DFT results

| Compound | Method | Hole mass (along b) [m_e] | Hole mass (along a) [m_e] | Hole mass (along c) [m_e] |
|---|---|---|---|---|
| orthorhombic Ba(H2PO4)2 | r2SCAN | 3.9 | 4.9 | 28 |